RPBE on r2SCAN geometries predicts that vacancy-mediated migration of Ag in cubic nickel monoaluminide [Pm-3m, #221] (on Ni's site, paired with a vacancy of Ni) (remark: not checked against measurements) has an impurity–vacancy binding energy (positive if attractive) of 0.07 eV.